Simulation summary

With HSE, we obtain for PbLaCuSe3 (Pnma, no. 62) a net magnetic moment of 0.00 μB per atom.